Simulation summary

According to PBEsol+D3(BJ), Ga4AlIn3As6Sb2 (space group Cm) (remark: doubtful: it includes the strain energy of another functional's geometry) has a mixing enthalpy with respect to Cmm2 Ga2Al2As3Sb and Cmm2 Ga2In2As3Sb of 4.909 meV/atom.